Calculated properties

Compound & Space group & System & Method & Result \\
\hline
Sr2ZrSnO6 & I4/m & on the lattice of Sr2TiSnO6 & r2SCAN meta-GGA & calculated minimum direct band gap 5.481 eV \\
orthorhombic LaYO3 & Pnma & started as Pna21 & HSE06@PBE & calculated band gap E_g 7.1 eV \\